First-principles data

According to r²SCAN, IrAl6Ge2 (space group No. 189) has a distance between the nearest iridium and aluminum atoms of 2.54 Å and a distance between the nearest aluminum and germanium atoms of 2.56 Å.
At the r²SCAN level, NiIr2Ga3 (space group No. 123) (remark: metallic, and in good metals electrons carry most of the heat) shows a bulk/shear modulus ratio of 3.23, a longitudinal wave speed cL of 4.76 km/s, a transverse wave speed cT of 2.23 km/s, an average sound velocity of 2.51 km/s, a T_Debye of 316 K and a κ_min of 0.92 W m⁻¹ K⁻¹.
According to r²SCAN, Ca2Pd6Bi (space group No. 12) has an unscreened free-electron (Drude) plasma energy of 3.95 eV, an unscreened plasma energy (minimum over polarisation directions) of 3.45 eV, a localised surface plasmon Q factor (−ε1/ε2) for 633 nm light of 0.41, a percentage of solar radiation absorbed by an opaque slab of 39 %, a daylight transmission at 10 nm thickness of 32 % and a width of the photon-energy range with hyperbolic dispersion of 0.00 eV.
According to r²SCAN, fcc Fe (space group Fm-3m) has a dip position in the reflection spectrum of 420 nm and a reflectance R(λ_dip) of 47 %.
According to r²SCAN, GdSnO (space group P4/nmm) has a shear modulus μ of 34.6 GPa, a modulus of elasticity of 90.1 GPa, a Poisson's ratio ν of 0.30, a crystal density of 7.74 g/cm³, a bulk modulus of 75.7 GPa and a universal anisotropy of 0.95.
According to r²SCAN, Ti4VSe8 (space group No. 12) has a Bader partial charge averaged over Ti sites of 1.66 e, a Bader partial charge averaged over V sites of 1.28 e and a Bader partial charge averaged over Se sites of -0.99 e.
At the r²SCAN+U level, FeAl2SnO6 (space group No. 1) shows an enthalpy of formation of -2.51 eV/atom.
According to r²SCAN, Ga3Al2P3S3 (space group No. 25) has a K0 of 59 GPa.
At the r²SCAN+rVV10 level, Tl2PuGeTe4 (space group No. 10) shows a mean Tl Bader volume of 31.5 Å3, a mean Pu Bader volume of 22.4 Å3, a mean Ge Bader volume of 20.7 Å3 and a mean Te Bader volume of 39.4 Å3.
At the r²SCAN+rVV10 level, La6AsSe2S3 (space group No. 12) shows a perceptual lightness L* of 45, a CIE a* of 10, a b* (CIELAB color) of -14 and a colour coordinate C* (CIELAB) of 17.
At the r²SCAN level, ZrCoCuAl (space group F-43m) shows a K0 of 140 GPa.
At the r²SCAN level, ordered Hf0.25Zr0.75Pd (space group No. 6) shows a spectral reflectance R(λ) at 450 nm of 43 %, a spectral reflectance R(λ) at 550 nm of 52 %, a spectral reflectance R(λ) at 633 nm of 55 % and a spectral reflectance R(λ) at 650 nm of 55 %.